Calculations on a MoPt2Ag(110) slab (space group P4/mmm) (5.9 Å thick film) with HISS+SOC yield a density of states within about 0.2 eV of the Fermi level of 0.406 states/eV per atom.